Task: estimate the DD-r2SCANH with spin-orbit coupling result for In3GaS4 in Pm.
Answer: calculated electronic band gap 2.34 eV

Q: What does r2SCAN give for YAl₃O₆ (yttrium aluminum oxide) in C2/m, no. 12?
A: The elastic shear modulus is 104 GPa and the elastic modulus (E) is 257 GPa.